Simulation summary

Q: What does PBEsol give for TaCo4 (I4/m) (remark: doubtful: it relaxed to a cell whose proportions differ from the given one's by over 8%)?
A: The net magnetic moment μ is 0.7 Bohr magnetons per atom.